Crystal & Space group & Method & Shear modulus [GPa] & Young's modulus [GPa] \\
\hline
Y4Mn3Co3Al2 & P-6m2 & r²SCAN & 35 & 91 \\